First-principles data

HfV3N4 (space group Pm-3m) | RPA@PBEsol (remark: doubtful: it includes the strain energy of another functional's geometry) | enthalpy of mixing ΔH_mix from the Fm3̄m end members HfN and VN: 42.71 meV/atom